Computed values

Task: estimate the DFT-LDA result for wurtzite GaN with Zn on 16.7% of the cation sites and Nb on 8.33% of the cation sites (stress-free, one quasi-random Ga36Zn8Nb4N48 cell) (remark: not checked against measurements).
Answer: electromechanical coupling kt² 2.4 %

Q: What does a collision-limit estimate on ωB97M-V//PBE0-D3(BJ) give for the gas-phase reaction MgCp(tBu) → MgCp + tBu (remark: not checked against measurements)?
A: The log10 of an upper bound on the high-pressure rate constant in s⁻¹ (200 °C) is -5.2, the log10 of an upper bound on the high-pressure rate constant in s⁻¹ (300 °C) is -1.0 and the log10 of an upper bound on the high-pressure rate constant in s⁻¹ (400 °C) is 1.9.

Q: What does ωB97X-D3(BJ) give for gaseous Ge(OEt)3⁺ (singlet, cation of: triethoxogermanium)?
A: The Ge-O distance (center to ligand) is 1.695 Å and the O-Ge-O angle is 120 degrees.

Task: estimate the PW6B95-D3(BJ)//ωB97X-D3(BJ) result for the MoCl5···Si(OH)2(OSiH3)2 reactant complex leading to Mo(OSi(OH)(OSiH3)2)Cl4 and HCl in the gas phase (doublet; second reactant: a molecular model of a geminal silanol; surface modeled: silica) (remark: not checked against measurements).
Answer: enthalpy at 298 K relative to the separated reactants -75.4 kJ/mol

Task: estimate the r2SCAN on r2SCAN+rVV10 geometries result for a Cl atom (in Cl3Hf; bonded to Hf; Cl-Hf 2.33 Å) of reacted HfCl4 (split into Cl3Hf (on Al and Ru) and Cl (on Al and Ru)) on clean RuAl(110) (coverage 1.00 × 10¹⁴ cm⁻²) (remark: other products may be lower).
Answer: Bader charge of Cl (ground state) -0.63 e, Bader charge of Cl (with the core hole, counting its charge) 0.04 e and adsorbate's gain of Bader electrons with the core hole (which overstates the charge transfer) 0.65

Q: What does rev-vdW-DF2//r2SCAN+rVV10 give for the etch step *Hf + *OH + HF(g) + H2O(g) → *Hf-F + H2O(g) + H2O(g) (HF turning OH into H2O, with H2O as the proton's relay) on OH-covered m-HfO2(001) with 7.6 nm⁻² bridge-bonded OH (A = 1.06 nm² per surface cell) (remark: not checked against measurements; other bonds change too)?
A: The reaction energy (from the separated reactants to the separated products, at the best site found) is -0.44 eV.

Task: estimate the DD-RSH-CAM result for interstitial Mn in C in Fd-3m (remark: a lower state may be missing; this method missed its lab check on levels).
Answer: zero phonon line (hole capture at charge -1) 3.47 eV, relaxation energy (hole capture at charge -1) 0.27 eV, mean phonon energy (hole capture at charge -1) 87 meV, lower bound on the Huang Rhys factor (hole capture at charge -1) 3.1, classical barrier to nonradiative capture (hole capture at charge -1) 9.48 eV and emission peak if radiative (hole capture at charge -1) 3.20 eV

Q: What does B3LYP-D4/C-PCM with no outer waters give for [Cr(HO2)2(H2O)4]⁺(aq) (octahedral, quartet, ligand bound by 2 O, protonated at O ×2; ligand, in any protonation state: peroxide)?
A: The O-H bond length of the most positive H is 0.973 Å, the zero-point energy is 354.1 kJ/mol and the coordination number of Cr is 6.

Task: estimate the r2SCAN meta-GGA result for an In atom (bonded to 5 O; 2.79 Å from the defect) at interstitial H (charge -1; as a hydroxyl; nearest metals Zn at 2.2 Å, Zn at 2.3 Å, Zn at 2.4 Å, Zn at 2.6 Å and In at 2.8 Å) in a-InZnO (In:Zn = 1:3) (remark: not checked against measurements; a learned potential made the glass; it may ionize in a larger cell; metals trap two of the electrons, and in HSE06 such forms are almost never as stable as charge +1; without the cell's charged background, about 0.2 eV higher per unit of positive charge; with the core hole its sign may differ).
Answer: initial-state In 1s binding-energy shift (relative to its element's mean in the defect-free film) 0.16 eV and initial-state In 1s binding-energy shift (relative to the same atom without the defect) 0.05 eV

Task: estimate the HSE06 hybrid DFT result for a normal Si-Si bond near the interface between SiO2 and Si0.5Ge0.5(001) strained to the Si lattice constant (1.6 Å into the Si0.5Ge0.5 from interface 1, total charge 0, reaction: among the atoms of Si-Si + H2O, a step that breaks Si-Si and O-H and forms Si-O, Si-H and Si-O) (remark: one path at one site in one model; not checked against measurements).
Answer: energy of the initial state relative to the neutral site alone and H2O in the gas -0.06 eV and energy of the final state relative to the neutral site alone and H2O in the gas 0.27 eV

Task: estimate the r2SCAN+rVV10 result for an N atom (in C7H12HfNO; bonded to 2 C and Hf) of the adsorbed product of the step O-Hf(C5H5)(NMe2)2* + H2O → O-Hf(C5H5)(NMe2)(OH)* + HNMe2 (earlier: HfCp(NMe2)3 binds at O-H and loses NMe2 as HNMe2) on low-cristobalite SiO2 (101) facet terminated by single silanols at 4.9/nm² (coverage 0.61 × 10¹⁴ cm⁻²) (remark: the product may have lower forms).
Answer: shortest bond length N-C 1.45 Å, longest bond length N-C 1.46 Å, bond length N-Hf 2.04 Å and height above the adsorbate-free surface's top heavy atom 2.4 Å

Q: What does rev-vdW-DF2 give for SiHF2(a) → SiHF(a) + F(a) on the Si-terminated (111) face of CoSi2 (remark: this method missed its lab check)?
A: The activation barrier from the adsorbed reactant is 0.47 eV.

Task: estimate the r2SCAN+rVV10 + SOC result for free-standing monolayer WSe2 (2H) under 4% biaxial tension (remark: such values missed their lab check).
Answer: valence band maximum relative to the vacuum level -5.26 eV

Task: estimate the ωB97M-V/SMD//B3LYP-D4 with 12 explicit outer waters result for [Pb(H2O)6]²⁺ + C6H5N3 = [Pb(C6H5N3)(H2O)4]²⁺ + 2 H2O (aqueous) (ligand, in any protonation state: benzotriazole) (remark: this method missed its lab check; the method's mean absolute error on like measurements is 1.8 log units).
Answer: log10 of the binding constant at 25 °C 0.9 and standard Gibbs energy of reaction at 25 °C -5.2 kJ/mol

Task: estimate the LAK on r2SCAN geometries result for InAs (F-43m) with C on 1.56% of the In sites (2.8×10²⁰ cm⁻³) (periodic array of neutral dopants, at the undoped r2SCAN+rVV10 lattice, no spin-orbit coupling) (remark: not checked against measurements; its carriers are neither clearly free nor bound; the conduction band edge is ill-defined).
Answer: shift on doping of the lowest level into which the conduction band edge splits -0.358 eV, spectral weight of the lowest level into which the conduction band edge splits 59 %, shift on doping of the second-lowest level into which the conduction band edge splits 0.425 eV and spectral weight of the second-lowest level into which the conduction band edge splits 38 %

Task: estimate the r2SCAN+rVV10 result for a ferroelectric o-phase (Pca21) ZrO2 (001) layer between two grounded C-terminated TaC (111) contacts (8 cation layers, rock-salt TaC strained to match the film, abrupt interfaces, single domain, polarization referenced to cubic fluorite) (remark: not checked against measurements).
Answer: mean out-of-plane polar cation-anion offset in the bulk 0.29 Å